DFT results

Compound, Space group, Theory, Result
CrO6SnZr, P42nm, r²SCAN+U, number of 3d electrons per chromium atom in filled states 3.9; Cr 3d-band center vs. VBM (occupied states) -2.83 eV; number of 4d electrons per zirconium atom in filled states 1.7; Zr 4d-band center vs. VBM (occupied states) -3.50 eV; number of 5s electrons per tin atom in filled states 0.6; Sn 5s-band center vs. VBM (occupied states) -6.70 eV
BiCaLa2N, P4/mmm, r²SCAN+rVV10, number of 5d electrons per lanthanum atom in filled states 2.1; centre of gravity of the occupied La 5d states with respect to the Fermi energy -2.45 eV; number of 4f electrons per lanthanum atom in filled states 0.2; centre of gravity of the occupied La 4f states with respect to the Fermi energy -2.28 eV; number of 6s electrons per bismuth atom in filled states 1.6; centre of gravity of the occupied Bi 6s states with respect to the Fermi energy -11.49 eV